| crystal | theory | remark | migration barrier of the pair of substitutional F and a vacancy on Al sites (along [1-10]) [eV] | migration barrier of the pair of substitutional F and a vacancy on Al sites (along [11-2]) [eV] | migration barrier of the interstitial F (along [1-10]) [eV] | migration barrier of the interstitial F (along [11-2]) [eV] |
|---|---|---|---|---|---|---|
| grain boundary diffusion of F along the Σ3(111)[1-10] symmetric tilt boundary of fcc Al | DFT-PBEsol | the same calculation in r2SCAN missed its lab check | 0.82 | 0.82 | 0.41 | 0.41 |